Q: What does r2SCAN meta-GGA give for the Mg-Se pair (Mg_In–Se_P) in cubic indium(III) phosphide (#216) (charge 0, atom: Se with 1 Mg at 2.63 Å and 3 In at 2.70 Å, part of the defect)?
A: The ground-state q_Bader(Se) is -0.93 e.

Q: What does r2SCAN meta-GGA give for the Cl-Mo pair (Cl_Se–Mo_W) in 2H-tungsten diselenide (2H polytype, at the measured lattice, charge +1)?
A: The net Bader charge of one selenium atom located 2.6 Å from the centre of the defect is -0.51 e, the average Bader charge of 2 W atoms 2.6 Å from the defect center is 1.12 e, the average Bader charge of 2 Se atoms 2.7 Å from the defect center is -0.51 e, the average Bader charge of 2 W atoms 3.5 Å from the defect center is 1.08 e, the average Bader charge of 4 Se atoms 3.5 Å from the defect center is -0.52 e and the average Bader charge of 4 Se atoms 4.2 Å from the defect center is -0.52 e.

Q: What does r2SCAN meta-GGA give for Al on Zn's site in zinc-blende ZnSe (F-43m) (charge +1, atom: Se with 1 Al at 2.41 Å and 3 Zn at 2.51 Å, 2.4 Å from the defect)?
A: The ground-state q_Bader(Se) is -1.06 e and the shift in the QTAIM atomic charge of Se from its value in the defect-free crystal is -0.26 e.

Task: estimate the r2SCAN meta-GGA result for the N-Se pair (N_As–Se_As) in cubic gallium(III) arsenide (charge +1, atom: Se with 4 Ga at 2.54 to 2.65 Å, part of the defect).
Answer: ground-state q_Bader(Se) -0.74 e